Computed values

Q: What does rVV10 give for an atomically thin sheet of NbMo2S2Se4 [Cm] (2-layer stack)?
A: The energy of cleavage is 0.52 J/m2.

Q: What does rev-vdW-DF2 give for an atomically thin sheet of AA-stacked graphite (C) (2-layer stack)?
A: The energy of cleavage is 0.31 J/m2.

Q: What does r²SCAN+rVV10 give for a (001) slab of MnCo5Ga6 [Immm] (6.0 Å thin film) (remark: doubtful: it includes the strain energy of another functional's geometry)?
A: The E_surf is 1.68 J/m2.

Task: estimate the vdW-DF2 result for the (010) surface of NbVSb4 [Cm] (7.2 Å film) (remark: doubtful: it includes the strain energy of another functional's geometry).
Answer: E_surf 0.76 J/m2